DFT results

crystal	symmetry	case	functional	remark	substitution energy [eV]
Mg2Ga	P31c	Si substituting for Ga (9-fold site), 1 in 18	mBEEF	doubtful: it includes the strain energy of another functional's geometry	0.4
rhombohedral ZrTaC₂	R3̄m	Zr-site Ti (Ti_Zr), 1/8 substitution	BEEF-vdW	doubtful: it includes the strain energy of another functional's geometry	0.3
orthorhombic Na₂Ga₂GeS₆	Fdd2	Ge-site Si (Si_Ge), 1/4 substitution	PBEsol+D3(BJ)	doubtful: it includes the strain energy of another functional's geometry	-1.2
MgLa2Pd3As4	P-4m2	Cd substituting for Mg, 1 in 4	r2SCAN+SOC	doubtful: it includes the strain energy of another functional's geometry	1.0
V6AlSn	Pm-3	Cd substituting for Al, 1 in 4	HSE06 hybrid DFT	-	1.4
monoclinic Y₄SbAsSe₂	P2/m	Sb-site Ge (Ge_Sb), 1/4 substitution	HSE06 hybrid DFT	-	0.0
orthorhombic Al₄PAs₂Sb	Amm2	As-site Te (Te_As), 1/12 substitution	HSE06 hybrid DFT	doubtful: it includes the strain energy of another functional's geometry	1.3
monoclinic Li₂NbO₃	C2/m	Li-site Zn (Zn_Li) (site 3 of 3), 1/12 substitution	r2SCAN+D3(BJ)-ATM	doubtful: it includes the strain energy of another functional's geometry	3.0
tetragonal AgCu	P4mm	Ag-site Li (Li_Ag) (site 2 of 5), 1/20 substitution	r2SCAN+SOC	doubtful: it includes the strain energy of another functional's geometry	-0.4
monoclinic scandium sesquioxide	-	Sc-site Cu (Cu_Sc) (site 2 of 3), 1/12 substitution	SevenNet-l3i5 (machine-learned potential)	-	8.0
V5S4	I4/m	Ag substituting for V (12-fold site), 1 in 15	MACE-MPA-0 (machine-learned potential)	-	2.9
trigonal Pb₃Hf₂SnO₉	P3m1	O-site N (N_O) (site 2 of 3), 1/18 substitution	BLYP	doubtful: it includes the strain energy of another functional's geometry	5.3
orthorhombic Ag₃PSe₄	Pmn2₁	Ag-site Sb (Sb_Ag) (site 1 of 2), 1/12 substitution	MS-PBEl	doubtful: it includes the strain energy of another functional's geometry	0.6
tetragonal Mg₃WPt₁₂	P4/mmm	Mg-site Ca (Ca_Mg) (site 1 of 2), 1/6 substitution	r2SCAN meta-GGA	-	0.1
Hf4GaSnN2	P-6m2	Ta substituting for Hf (site 2 of 2), 1 in 16	DFT (PBEsol)	-	1.0
YGaAl2	P4/mmm	Si substituting for Al, 1 in 16	DFT-LDA	doubtful: it includes the strain energy of another functional's geometry	0.2
rhombohedral Sr₂TlSbO₆	R3̄	Tl-site Pb (Pb_Tl), 1/4 substitution	DFT (PBEsol)	-	-0.4
cubic Cu₆InO₈	Fm3̄m	In-site Cd (Cd_In), 1/4 substitution	r2SCAN meta-GGA	-	2.1
hexagonal lithium borocarbide (LiBC)	P6₃/mmc	B-site Cd (Cd_B), 1/18 substitution	PET-OMAD-S (machine-learned potential)	-	7.7
corundum-type divanadium trioxide	-	vanadium-site Hf (Hf_V), 1/16 substitution	DFT (PBEsol)	doubtful: two programs disagree under PBEsol	-1.5
monoclinic InSbSe₄	P2/m	Se-site S (S_Se) (next to 2 In, 1 Sb and 1 Se), 1/16 substitution	HSE06+D3(BJ)	doubtful: it includes the strain energy of another functional's geometry	-0.1
Ag5SbS4	Cmc21	Cd substituting for Sb, 1 in 4	BEEF-vdW	doubtful: it includes the strain energy of another functional's geometry	0.6
rhombohedral InAl₄P₃Sb₂	R3m	In-site Sn (Sn_In), 1/4 substitution	vdW-DF2	-	1.0
cubic Ti₆Pt₇Al₁₆	Fm3̄m	Pt-site Co (Co_Pt) (site 1 of 2), 1/7 substitution	DFT (PBEsol)	-	1.0